* bare Cu(100) surface, ordered monolayer of the carboxylic acid C19H38O2 (R-COOH → RCOO* + ½ H2, R = octadecyl), packing density 4.51 molecules/nm², 2 per supercell: rev-vdW-DF2 (remark: not checked against measurements) average reaction energy per adsorbate (uncoated surface and gas as reference, negative = favourable) -2.41 eV, area-normalised energy of reaction between the uncoated substrate and the vapour (negative when exothermic) -10.9 eV/nm², substrate work function before coating 4.81 eV
* bare (0001) surface of α-Al₂O₃, ordered monolayer of the thiol C12H26S (R-SH → RS* + H*, R = dodecyl, H* on a surface anion), packing density 5.11 molecules/nm², 1 per supercell: optB88-vdW on rev-vdW-DF2 geometries (remark: not checked against measurements) average reaction energy per adsorbate (uncoated surface and gas as reference, negative = favourable) -2.81 eV